1. a-Ga-Zn-O (cation ratio Ga:Zn = 1:1), O atom (bonded to 2 Ga and 1 Zn; to 2 Ga and 2 Zn without the defect; 3.60 Å from the defect) at interstitial H (charge +1; as a hydroxyl; nearest metals Zn at 2.4 Å, Zn at 2.4 Å, Zn at 2.6 Å, Ga at 2.7 Å and Zn at 2.7 Å): LAK on r2SCAN geometries (remark: such values missed their lab check; a learned potential made the glass; includes a lasting rearrangement of the glass) C_Q (e²qQ/h) of ¹⁷O 4.12 MHz
2. amorphous In-Zn oxide (In:Zn = 1:5), O atom (neighbours Zn at 1.94 Å (which has 3 O), Zn at 1.98 Å (4 O), Zn at 2.05 Å (4 O), Zn at 2.25 Å (3 O); 2.91 Å from the defect) at an O vacancy (charge 0; the missing O was bonded to 1 In and 3 Zn; nearest metals Zn at 1.5 Å, Zn at 2.0 Å, Zn at 2.4 Å, In at 2.5 Å and Zn at 3.1 Å): r²SCAN (remark: such values missed their lab check; a learned potential made the glass) C_Q (e²qQ/h) of ¹⁷O -2.62 MHz, quadrupolar asymmetry 0.57
3. a-In-Ga-O (cation ratio In:Ga = 2:1), O atom (bonded to 4 In; 2.88 Å from the defect) at an O vacancy holding one H (charge +1; as H on metal; the missing O was bonded to 4 In; nearest metals In at 2.0 Å, In at 2.3 Å, In at 2.4 Å, In at 2.5 Å and In at 3.3 Å): LAK on r2SCAN geometries (remark: such values missed their lab check; a learned potential made the glass; includes a lasting rearrangement of the glass) C_Q (e²qQ/h) of ¹⁷O -1.33 MHz
4. non-crystalline In–Ga–Zn oxide with [In]:[Ga]:[Zn] = 3:1:1, O atom (bonded to 4 In; 3.47 Å from the defect) at an O vacancy holding one H (charge +1; as H on metal; the missing O was bonded to 2 In and 2 Zn; nearest metals Zn at 1.7 Å, Zn at 1.8 Å, In at 2.5 Å, In at 2.7 Å and Zn at 3.6 Å): r²SCAN (remark: such values missed their lab check; a learned potential made the glass) C_Q (e²qQ/h) of ¹⁷O 3.74 MHz, quadrupolar asymmetry 0.59
5. a-InGaZnO$_{4}$ at a low density of 5.24 g/cm³, O atom (bonded to 2 In and 1 Zn; 2.34 Å from the defect) at an O vacancy with one H 4.2 Å away (charge -1; as H on metal; the missing O was bonded to 2 In and 1 Zn; the metals nearest to the vacant site are In at 1.6 Å, In at 1.8 Å, Zn at 2.2 Å, Zn at 2.6 Å and In at 3.4 Å): LAK on r2SCAN geometries (remark: such values missed their lab check; a learned potential made the glass; metals trap two of the electrons, and in HSE06 such forms are almost never as stable as charge +1) C_Q (e²qQ/h) of ¹⁷O 5.62 MHz
6. non-crystalline In–Ga–Zn oxide with [In]:[Ga]:[Zn] = 2:1:3, O atom (bonded to 4 Zn; 2.97 Å from the defect) at interstitial H (charge -1; as H on metal; nearest metals Zn at 1.7 Å, Zn at 1.7 Å, Zn at 2.5 Å, Zn at 2.7 Å and In at 3.0 Å): r²SCAN (remark: such values missed their lab check; a learned potential made the glass; usually not the lowest form at this charge; includes a lasting rearrangement of the glass) C_Q (e²qQ/h) of ¹⁷O -2.80 MHz, quadrupolar asymmetry 0.27
7. non-crystalline In–Ga–Zn oxide with [In]:[Ga]:[Zn] = 10:1:1, O atom (bonded to 1 In, 1 Ga and 1 Zn; 3.42 Å from the defect) at interstitial H (charge -1; as H on metal; nearest metals In at 1.8 Å, Zn at 2.2 Å, In at 2.8 Å, In at 3.2 Å and In at 3.2 Å): r²SCAN (remark: such values missed their lab check; a learned potential made the glass; usually not the lowest form at this charge; includes a lasting rearrangement of the glass) C_Q (e²qQ/h) of ¹⁷O 4.81 MHz, quadrupolar asymmetry 0.74
8. a-Ga-Zn-O (cation ratio Ga:Zn = 1:2), O atom (bonded to 1 Ga and 3 Zn at 1.83 to 2.26 Å), defect-free, melt-quenched sample 4: r2SCAN with semicore states (remark: such values missed their lab check; a learned potential made the glass; the sign means little, as η is near 1) C_Q (e²qQ/h) of ¹⁷O 3.76 MHz
9. amorphous In-Ga-Zn oxide (In:Ga:Zn = 3:2:1), O atom (bonded to 3 In and 1 Ga; 3.09 Å from the defect) (the higher in coupling of 2 such) at interstitial H (charge +1; as a hydroxyl; nearest metals Ga at 2.4 Å, In at 2.6 Å, Ga at 2.7 Å, Ga at 3.1 Å and Ga at 3.2 Å): LAK on r2SCAN geometries (remark: such values missed their lab check; a learned potential made the glass; includes a lasting rearrangement of the glass) C_Q (e²qQ/h) of ¹⁷O 3.45 MHz
10. amorphous Ga-Zn oxide (Ga:Zn = 5:1), O atom (bonded to 3 Ga; 3.02 Å from the defect) at an O vacancy holding two H (charge +2; as one H on metal and a hydroxyl; the missing O was bonded to 3 Ga; nearest metals Ga at 1.8 Å, Ga at 1.8 Å, Ga at 2.5 Å, Ga at 3.3 Å and Ga at 3.4 Å): LAK on r2SCAN geometries (remark: such values missed their lab check; a learned potential made the glass) C_Q (e²qQ/h) of ¹⁷O 2.79 MHz
11. a-In-Ga-O (cation ratio In:Ga = 3:1), O atom (neighbours Ga at 1.89 Å (which has 4 O), Ga at 1.97 Å (4 O), In at 2.23 Å (6 O), In at 2.43 Å (5 O); 3.97 Å from the defect) at an O vacancy (charge +2; the missing O was bonded to 2 In and 2 Ga; nearest metals Ga at 2.0 Å, Ga at 2.1 Å, In at 2.6 Å, In at 2.7 Å and In at 3.6 Å): r²SCAN (remark: such values missed their lab check; a learned potential made the glass; the sign means little, as η is near 1) C_Q (e²qQ/h) of ¹⁷O -3.55 MHz, quadrupolar asymmetry 0.91
12. a-Ga-Zn-O (cation ratio Ga:Zn = 2:1), O atom (bonded to 3 Ga at 1.82 to 1.92 Å), defect-free, melt-quenched sample 3: LAK on r2SCAN geometries (remark: such values missed their lab check; a learned potential made the glass) C_Q (e²qQ/h) of ¹⁷O 5.23 MHz
13. a-Ga-Zn-O (cation ratio Ga:Zn = 1:5), O atom (bonded to 4 Zn at 1.98 to 2.01 Å), defect-free, melt-quenched sample 6: r2SCAN with semicore states (remark: such values missed their lab check; a learned potential made the glass) C_Q (e²qQ/h) of ¹⁷O -1.81 MHz
14. amorphous In-Zn oxide (In:Zn = 5:1), O atom (bonded to 3 In and 1 Zn at 1.99 to 2.37 Å) (the lower in coupling of 2 such), defect-free, quenched sample 6: r2SCAN with semicore states (remark: such values missed their lab check; a learned potential made the glass) C_Q (e²qQ/h) of ¹⁷O -2.57 MHz
15. amorphous In2O3, O atom (bonded to 4 In at 2.06 to 2.59 Å), defect-free, quenched sample 5: r2SCAN with semicore states (remark: such values missed their lab check; a learned potential made the glass) C_Q (e²qQ/h) of ¹⁷O -2.35 MHz
16. amorphous In-Ga-Zn oxide (In:Ga:Zn = 2:3:1), O atom (bonded to 1 In and 2 Ga; 3.10 Å from the defect) at an O vacancy holding two H (charge +2; as one H on metal and a hydroxyl; the missing O was bonded to 1 In, 2 Ga and 1 Zn; nearest metals Ga at 1.8 Å, Ga at 2.3 Å, In at 2.4 Å, Zn at 2.8 Å and Ga at 3.4 Å): LAK on r2SCAN geometries (remark: such values missed their lab check; a learned potential made the glass) C_Q (e²qQ/h) of ¹⁷O 4.70 MHz
17. amorphous In-Ga-Zn oxide (In:Ga:Zn = 1:1:2), O atom (bonded to 2 In and 1 Zn; 3.90 Å from the defect) at interstitial H (charge -1; as a hydroxyl; nearest metals Zn at 2.4 Å, In at 2.6 Å, In at 2.7 Å, Ga at 2.9 Å and Zn at 2.9 Å): HSE06 on r2SCAN geometries (remark: such values missed their lab check; a learned potential made the glass; it may ionize in a larger cell; metals trap two of the electrons, and in HSE06 such forms are almost never as stable as charge +1; includes a lasting rearrangement of the glass) C_Q (e²qQ/h) of ¹⁷O 3.75 MHz
18. amorphous In-Ga-Zn oxide (In:Ga:Zn = 1:3:2), O atom (bonded to 2 Ga and 2 Zn; 2.72 Å from the defect) at an O vacancy (charge +2; the missing O was bonded to 3 Ga and 1 Zn; nearest metals Ga at 2.1 Å, Ga at 2.3 Å, Ga at 2.3 Å, Zn at 2.4 Å and Ga at 3.0 Å): LAK on r2SCAN geometries (remark: such values missed their lab check; a learned potential made the glass) C_Q (e²qQ/h) of ¹⁷O 2.61 MHz
19. non-crystalline In–Ga–Zn oxide with [In]:[Ga]:[Zn] = 5:1:6, O atom (bonded to 1 In, 1 Ga and 1 Zn; 3.10 Å from the defect) at interstitial H (charge +1; as a hydroxyl; nearest metals Zn at 2.4 Å, Ga at 2.6 Å, Zn at 2.6 Å, Zn at 2.7 Å and In at 2.8 Å): HSE06 on r2SCAN geometries (remark: such values missed their lab check; a learned potential made the glass) C_Q (e²qQ/h) of ¹⁷O 4.84 MHz
20. a-In-Ga-O (cation ratio In:Ga = 1:1), O atom (bonded to 1 In and 2 Ga; 2.75 Å from the defect) at an O vacancy holding one H (charge +1; as H on metal; the missing O was bonded to 2 In and 1 Ga; nearest metals Ga at 1.7 Å, In at 2.2 Å, In at 2.3 Å, In at 3.6 Å and In at 3.7 Å): r²SCAN (remark: such values missed their lab check; a learned potential made the glass) C_Q (e²qQ/h) of ¹⁷O 6.01 MHz, quadrupolar asymmetry 0.15
21. non-crystalline In–Ga–Zn oxide with [In]:[Ga]:[Zn] = 1:4:1, O atom (bonded to 2 Ga and 1 Zn; 3.00 Å from the defect) (the lower in coupling of 2 such) at an O vacancy holding one H (charge +1; as H on metal; the missing O was bonded to 1 In, 2 Ga and 1 Zn; nearest metals Ga at 1.8 Å, In at 2.3 Å, Ga at 2.8 Å, Zn at 2.9 Å and Zn at 3.2 Å): LAK on r2SCAN geometries (remark: such values missed their lab check; a learned potential made the glass) C_Q (e²qQ/h) of ¹⁷O 4.59 MHz
22. non-crystalline In–Ga–Zn oxide with [In]:[Ga]:[Zn] = 3:1:2, O atom (neighbours In at 2.06 Å (which has 6 O), Zn at 2.12 Å (5 O), Zn at 2.17 Å (5 O), In at 2.19 Å (4 O); H at 2.17 Å; 2.17 Å from the defect) at an O vacancy with one H 2.3 Å away (charge -1; as H on metal; the missing O was bonded to 3 In and 1 Ga; the metals nearest to the vacant site are Ga at 1.8 Å, In at 2.1 Å, In at 2.3 Å, In at 2.7 Å and Zn at 3.0 Å): HSE06 on r2SCAN geometries (remark: such values missed their lab check; a learned potential made the glass; the structure isn't a minimum in HSE06; it may ionize in a larger cell; metals trap two of the electrons, and in HSE06 such forms are almost never as stable as charge +1; the sign means little, as η is near 1) C_Q (e²qQ/h) of ¹⁷O -3.18 MHz, quadrupolar asymmetry 0.90
23. amorphous In-Zn oxide (In:Zn = 1:3), O atom (bonded to 1 In and 4 Zn; 2.13 Å from the defect) at interstitial H (charge +1; as a hydroxyl; nearest metals Zn at 2.4 Å, In at 2.5 Å, Zn at 2.5 Å, In at 2.6 Å and Zn at 3.0 Å): HSE06 on r2SCAN geometries (remark: such values missed their lab check; a learned potential made the glass) C_Q (e²qQ/h) of ¹⁷O -2.57 MHz
24. non-crystalline In–Ga–Zn oxide with [In]:[Ga]:[Zn] = 4:1:1, O atom (bonded to 4 In; 2.92 Å from the defect) at an O vacancy with one H 2.5 Å away (charge -1; as H on metal; the missing O was bonded to 4 In; the metals nearest to the vacant site are In at 1.9 Å, In at 2.0 Å, In at 2.0 Å, In at 2.4 Å and In at 3.7 Å): HSE06 on r2SCAN geometries (remark: such values missed their lab check; a learned potential made the glass; the structure isn't a minimum in HSE06; it may ionize in a larger cell; metals trap two of the electrons, and in HSE06 such forms are almost never as stable as charge +1; includes a lasting rearrangement of the glass) C_Q (e²qQ/h) of ¹⁷O 2.53 MHz